Simulation summary

r²SCAN gives K3Cd2PdF9 [P-3m1] an electron effective mass m* of 2.60 m0. r²SCAN predicts that tetragonal InNi2Hf2Sb [I-42d, no. 122] has an electron effective mass m* of 0.56 m0. r²SCAN gives monoclinic AgLiF2 [C2/m, no. 12] an electron effective mass m* of 1.10 m0. r²SCAN+rVV10 gives monoclinic RuRb2Br4Cl2 [C2/m, no. 12] an electron effective mass m* of 15.00 m0. r²SCAN+rVV10 gives trigonal InYSrCl6 [P-31c, no. 163] an electron effective mass m* of 1.70 m0. r²SCAN predicts that tetragonal Mo4TbNa5O16 [I41/a, no. 88] has an electron effective mass m* of 4.70 m0. r²SCAN gives monoclinic Cr2InNa3S6 [C2/m, no. 12] an electron effective mass m* of 2.00 m0. r²SCAN gives orthorhombic V2AuS4 [Imm2, no. 44] an electron effective mass m* of 5.10 m0. r²SCAN+rVV10 gives triclinic C15H20Cl2N2Ru [P-1, no. 2] an electron effective mass m* of 5.20 m0. r²SCAN predicts that rhombohedral GaMg2BiO6 [R3, no. 146] has an electron effective mass m* of 0.39 m0. r²SCAN predicts that trigonal Hg2PbCs3F9 [P-3m1, no. 164] has an electron effective mass m* of 0.47 m0. r²SCAN+rVV10 gives Cs2CaGeI6 [P4/mmm] an electron effective mass m* of 0.21 m0. r²SCAN+rVV10 gives monoclinic AlYSe3 [Cm, no. 8] an electron effective mass m* of 0.57 m0. r²SCAN+U predicts that rhombohedral TlFeC2O6 [R-3, no. 148] has an electron effective mass m* of 8.00 m0. r²SCAN predicts that orthorhombic Er2SrS4 [Pnma, no. 62] has an electron effective mass m* of 0.51 m0. r²SCAN predicts that orthorhombic MgP2 [Pna21, no. 33] has an electron effective mass m* of 0.63 m0. r²SCAN+rVV10 predicts that hexagonal aluminium monosulfide (AlS) [P63/mmc, no. 194] has an electron effective mass m* of 0.55 m0. r²SCAN+U predicts that tetragonal MnZnO2 [I-42d, no. 122] has an electron effective mass m* of 0.28 m0. r²SCAN+rVV10 predicts that tetragonal TbPrO2Br2 [P4mm, no. 99] has an electron effective mass m* of 0.65 m0. In the lab, PbSe (Fm-3m) shows an electron mass of 0.07 m_e (300 K). r²SCAN+rVV10 gives hexagonal lead monoselenide (PbSe) [P63mc, no. 186] an electron effective mass m* of 0.19 m0. r²SCAN+rVV10 predicts that orthorhombic SnCs2I3Cl [Immm, no. 71] has an electron effective mass m* of 0.15 m0. r²SCAN+rVV10 gives KIn2AlCl6 [P-3m1] an electron effective mass m* of 0.88 m0. r²SCAN predicts that monoclinic KDy(SO4)2·H2O [P21/c, no. 14] has an electron effective mass m* of 0.65 m0. r²SCAN predicts that cubic Ta2ZnN4 [Fd-3m, no. 227] has an electron effective mass m* of 0.25 m0.